DFT results

## monoclinic Sc₂GaAlN₄ in Pm, neutral vacant scandium site (site 1 of 2), 32-atom supercell
r²SCAN results
average outward movement of the atoms coordinating the defect site: 0.237 angstrom
maximum host-atom displacement: 0.294 angstrom

## AgCu3 in P4/nmm, (001) surface, 13.7 Å film
vdW-DF3-opt2 results
work function: 4.68 eV

## orthorhombic BaAg₂AlSe₄ in I222
r²SCAN+SOC results
near-Fermi-level density of states (DOS, window half-width ≈ 0.2 eV): 0.355 states/eV per atom

## cubic AgGa₇ in Fm-3m, neutral native gallium interstitial, 32-atom supercell
PBEsol results
near-Fermi-level density of states (DOS, window half-width ≈ 0.4 eV): 0.385 states/eV per atom